| crystal | system | method | remark | log10 of the uptake rate on H-terminated Si over that on SiO2 (250 °C) | log10 of the uptake rate on H-terminated Si over that on SiO2 (400 °C) | log10 of the uptake rate on H-terminated Si over that on SiO2 (550 °C) |
|---|---|---|---|---|---|---|
| (2×1)-reconstructed Si(100) with each dimer atom capped by a single H compared with amorphous SiO2 bearing 4.1 OH/nm² | initial uptake of MoCl5 after the inhibitor trimethoxy(propyl)silane (100 Pa; a full layer wherever it stays), at 10 Pa precursor | transition-state theory on HSE06-D3(BJ)//r²SCAN+rVV10 (no better than guessing on published processes) | r2SCAN+rVV10 missed its lab check on sticking probabilities; first steps on ideal surfaces, not a film's selectivity; one patch of a glass that a learned potential made; the slab has a lower form; this approach missed its lab check on selectivity; uptake on SiO2 may be too low | -1.2 | -1.0 | -0.7 |